{"formula": "free-standing (001) slab of tetragonal (P42/nmc) ZrO2 with 6 cation layers", "case": "indexed on a 3.6 × 3.6 × 5.2 Å cell, with 1 H2O taken up on each face per 26 Å² cell", "xc": "r2SCAN+rVV10", "remark": "not checked against measurements; the film left that phase as it relaxed, and what it became depends on the search", "excess stress per surface in the direction of the 5.08 Å cell edge (positive values tensile) [N/m]": -0.62, "surface excess stress per side of the slab, at right angles to the 5.08 Å cell axis (negative if compressive) [N/m]": 0.26, "absolute excess shear stress per surface along the 5.08 Å lattice vector [N/m]": 1.63}